crystal  case  functional  remark  result
decomposition of surface-bound SiH(CH3)3 to surface-bound Si(CH3)3 and hydrogen adatom on Pt(111)  -  harmonic transition-state theory on RPBE//rev-vdW-DF2  the path may rise further; it probably has a faster way to split; only an estimate, as no saddle converged; the reactant is unbound in this method, so this means little  log10 of the forward rate constant in s⁻¹ at 200 °C 4.0; log10 of the forward rate constant in s⁻¹ at 300 °C 5.3; log10 of the forward rate constant in s⁻¹ at 400 °C 6.2
gaseous InMe(NHtBu)  name: (tert-butylamido)(methyl)indium  G0W0@ωB97X-D3(BJ)//ωB97X-D3(BJ)  not checked against measurements  binding energy of occupied level 7, counted from the highest, with levels of like energy grouped 12.4 eV; binding energy of occupied level 8, counted from the highest, with levels of like energy grouped 12.8 eV; binding energy of occupied level 9, counted from the highest, with levels of like energy grouped 13.0 eV; binding energy of occupied level 10, counted from the highest, with levels of like energy grouped 13.8 eV; binding energy of occupied level 11, counted from the highest, with levels of like energy grouped 14.2 eV; binding energy of occupied level 12, counted from the highest, with levels of like energy grouped 15.1 eV
amorphous In-Ga oxide (In:Ga = 1:1)  O atom (neighbours Ga at 1.91 Å (which has 4 O), Ga at 1.95 Å (4 O), Ga at 2.05 Å (5 O), Ga at 2.23 Å (5 O); 2.84 Å from the defect) at an O vacancy with one H 2.1 Å away (charge -1; as H on metal; the missing O was bonded to 3 Ga; the metals nearest to the vacant site are Ga at 1.7 Å, In at 1.7 Å, Ga at 2.7 Å, Ga at 3.3 Å and Ga at 3.4 Å)  r2SCAN  such values missed their lab check; a learned potential made the glass; metals trap two of the electrons, and in HSE06 such forms are almost never as stable as charge +1; includes a lasting rearrangement of the glass  ¹⁷O quadrupole coupling constant (C_Q) 3.51 MHz; electric field gradient asymmetry parameter 0.65
gaseous ZnMe(SH)  name: methyl(sulfanyl)zinc  binary-encounter-Bethe (BEB) theory on G0W0 levels//ωB97X-D3(BJ)  not checked against measurements  total electron impact ionisation cross-section at 10 eV 0.0790 Å²; total electron impact ionisation cross-section at 12 eV 0.721 Å²; total electron impact ionisation cross-section at 15 eV 2.07 Å²; total electron impact ionisation cross-section at 20 eV 4.42 Å²; total electron impact ionisation cross-section at 30 eV 7.64 Å²; total electron impact ionisation cross-section at 50 eV 10.1 Å²